| Formula | Space group | Theory | Result |
|---|---|---|---|
| CaPtAl4 | #63 | DFT (r2SCAN) | elastic tensor component C11 170 GPa; elastic tensor component C12 32.8 GPa; elastic tensor component C13 70.7 GPa; elastic tensor component C22 173 GPa; elastic tensor component C23 49.5 GPa; elastic tensor component C33 116 GPa |
| HoNi2P2 | #139 | DFT (r2SCAN) | elastic tensor component C11 289 GPa; elastic tensor component C12 73.8 GPa; elastic tensor component C13 115 GPa; elastic tensor component C33 269 GPa; elastic tensor component C44 116 GPa; elastic tensor component C66 65.6 GPa |
| purple plague (AuAl2) | #225 | DFT (r2SCAN) | elastic tensor component C11 161 GPa; elastic tensor component C12 98.4 GPa; elastic tensor component C44 52.5 GPa |
| gruzdevite (Cu6Hg3Sb4S12) | - | DFT (r2SCAN) | elastic tensor component C15 -5.6 GPa |
| Hf2NbGe6 | #21 | DFT (r2SCAN) | elastic tensor component C11 271 GPa; elastic tensor component C12 53.7 GPa; elastic tensor component C13 57.0 GPa; elastic tensor component C22 268 GPa; elastic tensor component C23 57.8 GPa; elastic tensor component C33 353 GPa |
| Y2GaSnGe | #59 | DFT (r2SCAN) | elastic tensor component C44 17.6 GPa; elastic tensor component C55 36.2 GPa; elastic tensor component C66 67.6 GPa |
| Y3MgAg | #63 | DFT (r2SCAN) | elastic tensor component C11 82.3 GPa; elastic tensor component C12 39.2 GPa; elastic tensor component C13 27.4 GPa; elastic tensor component C22 70.9 GPa; elastic tensor component C23 40.5 GPa; elastic tensor component C33 82.0 GPa |
| NbSnSb | Fmmm | DFT (r2SCAN) | elastic tensor component C44 85.5 GPa; elastic tensor component C55 66.2 GPa; elastic tensor component C66 76.2 GPa |